Calculated properties

compound	symmetry	method	net magnetic moment μ [μB/atom]
TiGaF6	R-3	DFT-r2SCAN	0.1